First-principles data

GaAlSeS (space group P3m1, No. 156), 2D sheet, thickness 1 layer | LDA (remark: doubtful) | valence band maximum below the vacuum level: 5.53 eV